First-principles data

Q: What does PBEsol give for CoIrSc2 in #123?
A: The mean density of states in a window of roughly ±0.4 eV centred on EF is 0.414 states/eV per atom, the spin polarization P close to the Fermi level is 11.81 % and the largest on-site spin moment is 0.332 μB.

Q: What does r²SCAN+SOC give for AuPt in #59?
A: The mean density of states in a window of roughly ±0.4 eV centred on EF is 0.794 states/eV per atom.

Q: What does PBEsol give for a neutral v_{La} center in LaMgSb2 in #129 (cell size N_atoms = 64)?
A: The mean density of states in a window of roughly ±0.4 eV centred on EF is 0.458 states/eV per atom.

Q: What does vdW-DF give for La6Te3SeS2 in C2/m?
A: The mean density of states in a window of roughly ±0.4 eV centred on EF is 0.564 states/eV per atom.